Calculated properties

[BEEF-vdW] Al3Ni2 (Immm), +2% biaxial strain in the (100) plane, other dimensions held: density of states within about 0.2 eV of the Fermi energy = 0.453 states/eV per atom, ΔE vs. the undeformed cell = 9.596 meV atom⁻¹, mean in-plane normal stress in the tension-positive convention = 5.457 GPa
[r²SCAN+SOC] AgCsAsCl6 (C2, monoclinic), ε_[001] = +1%, uniaxial (remark: doubtful: the average over energy may be far from the value at the Fermi level itself, and can even change the other way): density of states within about 0.2 eV of the Fermi energy = 0.583 states/eV per atom
[SCAN] TaH (Cccm, orthorhombic): density of states within about 0.2 eV of the Fermi energy = 0.221 states/eV per atom, average band velocity magnitude at E_F = 6.896 10⁵ m/s
[DFT-PBEsol] AlRh2W (P4/mmm, tetragonal): density of states within about 0.2 eV of the Fermi energy = 0.304 states/eV per atom, average band velocity magnitude at E_F = 6.095 10⁵ m/s, isotropic shear modulus μ (Hill approximation) = 148.8 GPa, VRH Young's modulus = 375.4 GPa, elastic stiffness constant C11 = 505.9 GPa, elastic stiffness constant C12 = 109.8 GPa